First-principles data

With r²SCAN+rVV10, we obtain for the band of the bend of SiH bonded to three Si (4 modes per cell) at the reacting site after the step SiH3CH3(g) → SiH2CH3* + H* (at two bonded surface atoms (bare Si and bare Si)) on Si(110) surface with all other sites capped by H (simulation cell of 1.3 nm²) (remark: the product may have lower forms) a harmonic wavenumber (intensity-weighted mean) of 639 cm-1 and a harmonic wavenumber with D in place of H of 488 cm-1.